crystal & space group & case & theory & remark & result \\
\hline
W & Im$\bar{3}$m & ordered alloy with Cu substituting for 1 of 16 W atoms, charge-neutral W$_{15}$Cu cell with Pm-3m symmetry, uniaxial tensile loading along [100], all other stress components relaxed to zero & PBEsol & - & true stress at 1% elongation 3.62 GPa; true stress at 2.5% elongation 8.55 GPa; true stress at 5% elongation 15.5 GPa; true stress at 7.5% elongation 20.6 GPa; true stress at 10% elongation 23.0 GPa; true stress at 12.5% elongation 23.3 GPa \\
near-interfacial O vacancy in the am-Al$_2$O$_3$/SnO(001) heterostructure & - & 1.7 Å into the amorphous Al2O3 from interface 1, total charge 0, reaction: the O vacancy + H2 → 2 H on its cations & RPBE & one path at one site in one model; not checked against measurements & IS energy referenced to the separated reactants, neutral site and gas-phase H$_2$ 0.22 eV; saddle-point energy relative to the neutral site and H$_2$ at infinite separation 0.96 eV; ΔE$_{FS}$ vs. neutral site + H$_2$(g) -0.40 eV \\
zinc and hafnium co-doped Al$_{0.75}$Sc$_{0.25}$N, hexagonal BN-like polymorph with planarity enforced, 4.17% and 4.17% of cation sites respectively & - & stress-free, Al$_{32}$Sc$_{12}$Hf$_2$Zn$_2$N$_{48}$ SQS supercell, one configuration & PBEsol & not checked against measurements & energy relative to the wurtzite-type (B4) structure 59.8 meV per formula unit \\
α-Al$_2$O$_3$ & - & hafnium-for-aluminum substitution neighboring a fluorine-for-oxygen substitution (Hf$_\text{Al}$–F$_\text{O}$), charge +1, spin 1/2, about C1 symmetry, nucleus: O with 4 Al at 1.83 to 2.01 Å, 3.48 Å from the atom with the most spin & r2SCAN on HSE06 geometries & in a test radical the isotropic part was over 25% off the all-electron value & ¹⁷O Fermi contact term -19.9 MHz; electron–nuclear dipolar coupling constant T for ¹⁷O (A∥ = A$_{iso}$ + 2T) -1.97 MHz \\
non-crystalline In$_2$O$_3$ & - & In atom (neighbours O at 2.16, 2.19, 2.21, 2.24 and 2.36 Å; H at 1.94 Å; nearest metal In at 2.96 Å; 1.94 Å from the defect) at interstitial H (charge -1; as H on metal; nearest metals In at 1.9 Å, In at 2.1 Å, In at 2.9 Å, In at 3.3 Å and In at 3.4 Å) & r2SCAN & not checked against measurements; a learned potential made the glass; usually not the lowest form at this charge; without the cell's charged background, about 0.2 eV higher per unit of positive charge; with the core hole its sign may differ & ΔE$_B$(In 1s, initial state) with respect to the pristine-film In average 0.21 eV; initial-state In 1s core-level shift (CLS) from the same atom's binding energy in the pristine structure -0.16 eV \\
NbP & I4$_1$md & NbAs-type phase, stretched in the [001] direction under uniaxial stress conditions & RPBE & not checked against measurements & ε$_{eng}$ at peak tensile stress 32.5 % \\
($\bar{1}$11) surface of β-ZrF$_4$ & - & ligand transfer F* + AlCl(CH3)2 → Cl* + AlF(CH3)2, which hands Cl to a top Zr atom (originally bonded to 6 F), 1.80 nm² surface cell & transition-state theory on ωB97M-V//r2SCAN+rVV10 & r2SCAN+rVV10 missed its lab check on barriers; a barrierless path may exist; a higher saddle may lie on the way; a lower path may exist; the products lie above the transition state & log10(rate/s⁻¹) per free site, from the gas at 1 Torr and 350 °C 4.4; log10 of the unimolecular rate constant in s⁻¹ at 150 °C, adsorbed state to transition state 4.4; log10 of the unimolecular rate constant in s⁻¹ at 250 °C, adsorbed state to transition state 6.1; log10 of the unimolecular rate constant in s⁻¹ at 350 °C, adsorbed state to transition state 7.3 \\
In$_2$O$_3$ (Ia-3) at a substitutional I doping level of 1.9×10²¹/cm³ (4.17% of O positions) & - & neutral dopants arranged periodically, fixed undoped r2SCAN cell, without spin-orbit interaction & LAK on r2SCAN geometries & the same calculation in HSE06 missed its lab check & E$_F$ − E$_V$ 3.698 eV; upward shift of the absorption onset energy 1.808 eV; optical m* for n-type carriers 0.476 m0; intraband plasma frequency 2.35 eV \\
orthorhombic (Pca2_1) Hf$_{0.5}$Zr$_{0.5}$O$_2$(001) ferroelectric capacitor with W(110) electrodes at zero bias & - & 8 cation planes thick, ordered alloy, bcc W strained to fit the film, abrupt single-domain model, polarization counted from cubic fluorite, with 1/2 O removed for each outermost cation at its top interface, at the top electrode & LDA on r2SCAN+rVV10 geometries & the same calculation in r2SCAN+rVV10 missed its lab check; includes any change in the interface's bonding & Φ$_n$(P away from electrode) − Φ$_n$(P toward electrode) 0.34 eV \\
transition state of the first step in aqueous-phase Ta-O cleavage of the Ta$_2$O$_5$ model compound TaO(OH)$_2$-OTaO(OH)$_2$ by F⁻ & - & 1 further explicit water, etchant at 1 mol/L, a path on which the metal first binds the new group; at this point: Ta-F forms & ωB97M-V/SMD//B3LYP-D4 & - & Ta(central)–O(leaving) Wiberg index 0.95; intrinsic atomic orbital partial charge on the central tantalum atom 1.97 e; IAO partial charge of the leaving oxygen atom -0.84 e; WBI of the forming Ta–F bond 0.04 \\
MgZn3Se4 & P-43m & Bi on Zn's site, an ordered alloy & HSE06 & a charge may not be stable; a lower state may be missing; a further charge may be stable & maximum stable charge state 2 e \\
loss of CH$_3$CH(CH$_2$)CH$_3$ from adsorbed Al(CH$_3$CH(CH$_2$)CH$_3$)(CH$_3$O), giving Al(CH$_3$O)* + CH$_3$CH(CH$_2$)CH$_3$* on Al-terminated D023-ZrAl$_3$(110) & - & - & optB88-vdW//rev-vdW-DF2 & the same calculation in rev-vdW-DF2 missed its lab check & forward barrier E$_a$,fwd, referenced to the adsorbed reactant 0.95 eV \\
baddeleyite-type HfO$_2$ & - & tantalum-for-hafnium substitution neighboring a magnesium-for-hafnium substitution (Ta$_\text{Hf}$–Mg$_\text{Hf}$), energetically preferred configuration in each charge state & HSE06 & the pair may not be bound; the supercell may bias an open shell's anisotropy; not checked against measurements & rate of change of the formation energy with equibiaxial tensile strain in (001), charge -3, Fermi level at the top of the valence band -105 meV/%; formation energy strain slope, uniaxial tension ∥ [100], q = -3, E$_F$ − E$_{VBM}$ = 0 -134 meV/% \\
α-Ga2O3 (R-3c) with Zr on 6.25% of the Ga sites (2.6×10²¹ cm⁻³) & - & periodic array of neutral dopants, at the undoped r2SCAN lattice, no spin-orbit coupling & r2SCAN & not checked against measurements; the Fermi level is uncertain & Fermi level position above the CBM 1.595 eV \\
rutile SnO$_2$ & - & palladium-for-tin substitution (Pd$_\text{Sn}$), overall spin moment 0 μB when the defect charge is 0, 1 μB when it is -1 & HISS & the carrier changes its orbital on the way; such barriers missed their lab check, and real ones can be far lower & non-radiative electron-capture barrier by Marcus theory, starting from charge state 0 0.02 eV; hole capture barrier E$_b$ (classical, CCD, initial charge state q = -1) 0.94 eV; Marcus barrier for hole capture in charge state -1 0.76 eV \\
single Rh-for-Mo substitution in the uppermost atomic plane of Mo(100) & - & - & r2SCAN+rVV10 on rescaled rev-vdW-DF2 geometries & the same calculation in rev-vdW-DF2 missed its lab check on pure metals & substitution energy of Rh for Mo relative to bulk Rh and bulk Mo -1.05 eV; energy of segregation from the corresponding site 4.6 Å deep to this site (negative if favorable) -1.45 eV \\